According to r2SCAN+rVV10, the reaction Al(C2H5)2* + F* + Zn(C2H5)2(g) → Al(C2H5)3* + ZnF(C2H5)(g) at a top Al atom (originally bonded to 3 O and 3 F) on fluorine-passivated α-Al2O3(0001) with 15.3 fluorine atoms per nm² (1.37 nm^2 surface supercell) (remark: not checked against measurements) has an energy change on ligand uptake of 2.00 eV. According to ωB97M-V//r2SCAN+rVV10, the reaction AlCl* + F* + HCl(g) → AlCl2* + HF(g) at the added Al atom (originally bonded to 5 F) on α-AlF3(01-12) with a single AlF3 ad-unit (1.92 nm^2 surface supercell) (remark: not checked against measurements; a state may be metastable) has an energy change on ligand uptake of 0.41 eV. According to HSE06-D3(BJ)//r2SCAN+rVV10, the reaction Hf(dmae)* + Cl* + Hdmae(g) → Hf(dmae)2* + HCl(g) (dmae = 2-dimethylaminoethoxide) at a top Hf atom (originally bonded to 4 O and 3 Cl) on Cl-covered monoclinic HfO2(-111), 9.2 Cl atoms/nm² (1.31 nm^2 surface supercell) (remark: not checked against measurements; includes the strain of a crowded layer; may include a rearrangement of the surface) has an energy change on ligand uptake of -0.34 eV. According to rev-vdW-DF2//r2SCAN+rVV10, the reaction Hf(OCH3)* + F* + CH3OH(g) → Hf(OCH3)2* + HF(g) at a top Hf atom (originally bonded to already come out onto the surface, 6.3 Å from its site, and has 6 F) on fluorinated m-HfO2(-111) with 18.3 F/nm² (with surface reconstruction, 1.31 nm² surface cell) (remark: not checked against measurements; includes a rearrangement of the surface; the surface has many rebuilt forms, and lower ones may exist; the surface is metastable, as it has a lower form) has an energy change on ligand uptake of 0.20 eV. At the HSE06-D3(BJ)//r2SCAN+rVV10 level, the reaction ZrH2* + F* + H2(g) → ZrH3* + HF(g) at a top Zr atom (originally bonded to 6 F) on β-ZrF4(100) (1.54 nm² cell) (remark: not checked against measurements) shows an energy change on ligand uptake of 1.98 eV. At the RPBE//r2SCAN+rVV10 level, the reaction Zr* + F* + H(Me2amd)(g) → Zr(Me2amd)* + HF(g) (Me2amd = N,N'-dimethylacetamidinate) at a top Zr atom (originally bonded to 6 F) on beta-ZrF4 (-111) (1.80 nm^2 surface supercell) (remark: not checked against measurements) shows an energy change on ligand uptake of 0.62 eV. According to RPBE//r2SCAN+rVV10, the reaction Ca(CH3)* + F* + CH4(g) → Ca(CH3)2* + HF(g) at a top Ca atom (originally bonded to 7 F) on (111)-oriented CaF2 surface (1.52 nm^2 surface supercell) (remark: not checked against measurements) has an energy change on ligand uptake of 3.25 eV. At the HSE06-D3(BJ)//r2SCAN+rVV10 level, the reaction In(CH3)* + F* + Al(CH3)3(g) → In(CH3)2* + AlF(CH3)2(g) at a top In atom (originally bonded to 3 O and 3 F) on fluorinated bixbyite In2O3(111), with 3.4 F per nm² (1.78 nm² cell) (remark: not checked against measurements; a state may be metastable) shows an energy change on ligand uptake of 0.88 eV. According to HSE06-D3(BJ)//r2SCAN+rVV10, the reaction Ni* + Hacac(g) → Ni(acac)* + H* (on O) at a top Ni atom (originally bonded to 5 O) on clean (100) surface of NiO (1.38 nm^2 surface supercell) (remark: not checked against measurements) has an energy change on ligand uptake of -1.28 eV.